DFT results

Ba + Os system (two neutral atoms in free space), most stable electronic state found, E = 0 for the dissociated atoms; scalar-relativistic LDA (remark: not checked against measurements); pair interaction energy at an interatomic distance of 0.4 Å: 8855.1 eV; pair interaction energy at an interatomic distance of 0.45 Å: 6154.5 eV; pair interaction energy at an interatomic distance of 0.5 Å: 4430.7 eV; pair interaction energy at an interatomic distance of 0.6 Å: 2445.1 eV; pair interaction energy at an interatomic distance of 0.7 Å: 1401.7 eV; pair interaction energy at an interatomic distance of 0.8 Å: 832.1 eV
Sn + W system (two neutral atoms in free space), most stable electronic state found, E = 0 for the dissociated atoms; scalar-relativistic LDA (remark: not checked against measurements); pair interaction energy at an interatomic distance of 0.9 Å: 440.6 eV; pair interaction energy at an interatomic distance of 1 Å: 277.2 eV
Nb + Cd system (two neutral atoms in free space), most stable electronic state found, E = 0 for the dissociated atoms; scalar-relativistic ωB97M-V (remark: not checked against measurements); pair interaction energy at an interatomic distance of 0.7 Å: 969.8 eV; pair interaction energy at an interatomic distance of 0.8 Å: 571.6 eV; pair interaction energy at an interatomic distance of 0.9 Å: 345.4 eV; pair interaction energy at an interatomic distance of 1 Å: 216.4 eV; pair interaction energy at an interatomic distance of 1.1 Å: 140.0 eV; pair interaction energy at an interatomic distance of 1.2 Å: 92.72 eV
Mn + Zn system (two neutral atoms in free space), most stable electronic state found, E = 0 for the dissociated atoms; scalar-relativistic MP2 (remark: not checked against measurements; less sure, as one determinant describes the pair poorly); pair interaction energy at an interatomic distance of 1.2 Å: 38.79 eV; pair interaction energy at an interatomic distance of 1.8 Å: 4.808 eV
Si + La system (two neutral atoms in free space), most stable electronic state found, E = 0 for the dissociated atoms; scalar-relativistic Hartree-Fock (remark: not checked against measurements); pair interaction energy at an interatomic distance of 1.2 Å: 75.27 eV; pair interaction energy at an interatomic distance of 1.3 Å: 51.37 eV; pair interaction energy at an interatomic distance of 1.4 Å: 34.47 eV; pair interaction energy at an interatomic distance of 1.5 Å: 22.87 eV; pair interaction energy at an interatomic distance of 1.6 Å: 15.07 eV; pair interaction energy at an interatomic distance of 1.8 Å: 6.260 eV
Li + Br system (two neutral atoms in free space), most stable electronic state found, E = 0 for the dissociated atoms; scalar-relativistic LDA (remark: not checked against measurements); pair interaction energy at an interatomic distance of 0.1 Å: 7367.0 eV; pair interaction energy at an interatomic distance of 0.125 Å: 5116.6 eV; pair interaction energy at an interatomic distance of 0.15 Å: 3706.4 eV; pair interaction energy at an interatomic distance of 0.2 Å: 2115.8 eV; pair interaction energy at an interatomic distance of 0.25 Å: 1322.3 eV; pair interaction energy at an interatomic distance of 0.3 Å: 890.8 eV
Al + Ta system (two neutral atoms in free space), most stable electronic state found, E = 0 for the dissociated atoms; scalar-relativistic ωB97M-V (remark: not checked against measurements); pair interaction energy at an interatomic distance of 0.25 Å: 8971.1 eV; pair interaction energy at an interatomic distance of 0.3 Å: 5687.0 eV; pair interaction energy at an interatomic distance of 0.35 Å: 3790.9 eV; pair interaction energy at an interatomic distance of 0.4 Å: 2634.8 eV; pair interaction energy at an interatomic distance of 0.45 Å: 1882.5 eV; pair interaction energy at an interatomic distance of 0.5 Å: 1364.7 eV
Sr + Re system (two neutral atoms in free space), most stable electronic state found, E = 0 for the dissociated atoms; scalar-relativistic Hartree-Fock (remark: not checked against measurements); pair interaction energy at an interatomic distance of 0.8 Å: 604.3 eV; pair interaction energy at an interatomic distance of 0.9 Å: 374.2 eV; pair interaction energy at an interatomic distance of 1 Å: 236.0 eV